DFT results

formula, case, theory, remark, "shortest Hf–O bond length, q = +2 [Å]", "distance of the Hf atom from the lattice site, charge +2 [Å]"
t-zirconium oxide, Hf_Zr center, HSE, this charge state isn't settled, 2.01, 0.29